We ran r²SCAN with HSE06 band edges on aluminum incorporated on the silicon sublattice (Al_{Si}) in cubic HfRu2Si in Fm-3m (remark: Its formation energy is below zero at every Fermi level, so either the crystal takes up this defect in bulk, or a competing phase that would limit it isn't listed) and found that its (0/−1) CTL above the VBM is 0.00 eV and its (0/−1) CTL below the CBM is 0.84 eV.

When monoclinic BeSiAsP in Cc is calculated with r²SCAN with HSE06 band edges, the p-type doping limit above the VBM is -0.20 eV and the n-type pinning energy below the conduction band minimum is -0.03 eV.

When lanthanum incorporated on the calcium sublattice (La_{Ca}) in trigonal TiCaTeO6 in P312 (under the most favorable growth conditions for the defect) is calculated with r²SCAN with HSE06 band edges, the ΔEf(q = +1) with the Fermi energy at the VBM is -2.97 eV.

We ran r²SCAN with HSE06 band edges on N vacancy in wurtzite GaN in P63mc (in the growth that favours it most) (remark: further charges may be stable) and found that its formation energy with the Fermi level at midgap is 1.65 eV.